crystal; space group; case; theory; remark; result
Zr2Mo; Fmmm; -; RPBE; -; near-Fermi-level density of states (DOS, window half-width ≈ 0.4 eV) 1.280 states/eV per atom
Zr2CN; P4/nmm, no. 129; -; DFT-PBE; -; near-Fermi-level density of states (DOS, window half-width ≈ 0.4 eV) 0.222 states/eV per atom
Hf2Ti2CN; P2, no. 3; superlattice period 2 + 2; AM05; -; near-Fermi-level density of states (DOS, window half-width ≈ 0.4 eV) 0.535 states/eV per atom
ZrMoN2; P-6m2, no. 187; -; WC; -; near-Fermi-level density of states (DOS, window half-width ≈ 0.4 eV) 0.293 states/eV per atom
infinite-layer SrCoO2; -; -; BLYP; -; "near-Fermi-level density of states (DOS, window half-width ≈ 0.4 eV) 0.704 states/eV per atom; spin polarization ratio near the Fermi energy -76.63 %; maximum atom-resolved spin moment 1.803 Bohr magnetons"
Li2CuHgSb2; P3m1, no. 156; superlattice period 4 + 4; PBE+D3(BJ); -; near-Fermi-level density of states (DOS, window half-width ≈ 0.4 eV) 0.303 states/eV per atom
half-Heusler MnCoSb; F-43m, no. 216; -; DFT-r2SCAN; doubtful; "near-Fermi-level density of states (DOS, window half-width ≈ 0.4 eV) 0.585 states/eV per atom; spin polarization ratio near the Fermi energy 56.36 %; maximum atom-resolved spin moment 3.723 Bohr magnetons"
AgPt; Pmmm, no. 47; superlattice period 3 + 3; DFT-PBE; -; near-Fermi-level density of states (DOS, window half-width ≈ 0.4 eV) 0.733 states/eV per atom
TaNbN2; Pmma, no. 51; -; DFT-PBE; -; near-Fermi-level density of states (DOS, window half-width ≈ 0.4 eV) 0.186 states/eV per atom
ZrTaCN; R3m, no. 160; -; DFT-PBE; -; near-Fermi-level density of states (DOS, window half-width ≈ 0.4 eV) 0.300 states/eV per atom
Pd2Fe2CoPtNi2; Pmmm, no. 47; superlattice period 2 + 2; DFT-PBEsol; -; "near-Fermi-level density of states (DOS, window half-width ≈ 0.4 eV) 0.876 states/eV per atom; spin polarization ratio near the Fermi energy -58.03 %; maximum atom-resolved spin moment 3.134 Bohr magnetons"
Nb2CN; P4/nmm, no. 129; -; DFT-PBEsol; -; near-Fermi-level density of states (DOS, window half-width ≈ 0.4 eV) 0.413 states/eV per atom